Calculated properties

Calculations on tetragonal HgMoO4 (I41/a) with r2SCAN+U yield a shear modulus of 13 GPa and a modulus of elasticity in tension of 36 GPa.
With r²SCAN, we obtain for TiTa2Si2B4 (Immm) a shear modulus of 220 GPa and a modulus of elasticity in tension of 510 GPa.
Calculations on orthorhombic W5ReSi12 (Cmme) with r²SCAN yield a shear modulus of 193 GPa and a modulus of elasticity in tension of 454 GPa.
With r2SCAN+rVV10, we obtain for trigonal PbSnI6 (P-3m1) a shear modulus of 4 GPa and a modulus of elasticity in tension of 10 GPa.
Calculations on tetragonal Ti2ZnBi3 (P-4m2) with r²SCAN yield a shear modulus of 47 GPa and a modulus of elasticity in tension of 118 GPa.
With r²SCAN, we obtain for trigonal Na2CoN (P-3m1) a shear modulus of 28 GPa and a modulus of elasticity in tension of 72 GPa.
With r²SCAN, we obtain for hexagonal Ti12In5C8 (P-6m2) a shear modulus of 105 GPa and a modulus of elasticity in tension of 256 GPa.
Calculations on rhombohedral Cs3Sc2H9 (R-3c) with r²SCAN yield a shear modulus of 8 GPa and a modulus of elasticity in tension of 21 GPa.